Computed values

HSE06 (partly with r2SCAN force constants) + T-matrix and Boltzmann transport predicts that an arsenic-on-oxygen substitution (As_{O}) in baddeleyite-type HfO2 (mean over crystal directions, 1×10²⁰ cm⁻³ defects of net charge +5, arsenic displaced on relaxation to a quasi-interstitial position by the empty threefold oxygen site, scattering by free electrons and holes omitted) (remark: the same calculation in r2SCAN missed its lab check on dopants that give free carriers; the defect's scattering is probably a little low; the host's anharmonic force constants fit less well than usual) has a κ_L (300 K, boundary MFP 20 nm) of 3.97 W m⁻¹ K⁻¹, a κ_L (300 K, boundary MFP 100 nm) of 5.49 W m⁻¹ K⁻¹ and a κ_L (300 K, boundary MFP 1000 nm) of 7.43 W m⁻¹ K⁻¹.
HSE06 on r2SCAN geometries gives an O atom (bonded to 3 In; to 4 In without the defect; 3.91 Å from the defect) at interstitial H (charge +1; as a hydroxyl; nearest metals In at 2.4 Å, In at 2.6 Å, In at 2.7 Å, In at 2.8 Å and In at 3.1 Å) in a-InGaZnO (In:Ga:Zn = 10:1:1) (remark: such values missed their lab check; a learned potential made the glass) a ¹⁷O quadrupolar coupling constant C_Q of 4.29 MHz.
LAK with a full core hole on r2SCAN geometries gives an O atom (neighbours Ga at 1.88 Å (which has 5 O), Ga at 2.00 Å (5 O), In at 2.17 Å (6 O)) in a-InGaZnO (In:Ga:Zn = 3:1:1) (pristine, quenched model 5, 1 eV broadening, energies calibrated against the measured ZnO peak) (remark: not checked against measurements; a learned potential made the glass) a peak absorption cross section at the oxygen K edge (1st peak out of 2) of 1.41 Mb and an O K-edge XAS peak cross-section (peak 2 of 2) of 0.69 Mb.
HSE06 gives antisite gallium on the phosphorus sublattice (Ga_{P}) in cubic GaP (charge -1, spin 1/2, about Cs symmetry, nucleus: Ga with 3 P at 2.35 to 2.37 Å and 1 Ga at 2.52 Å, 2.52 Å from the atom with the most spin) (remark: the isotropic part lacks core polarization) a smallest-magnitude principal value of the ⁶⁹Ga hyperfine tensor of 546 MHz, a ⁶⁹Ga principal hyperfine coupling constant (second largest in magnitude) of 548 MHz and a ⁶⁹Ga A-tensor eigenvalue of largest magnitude of 784 MHz.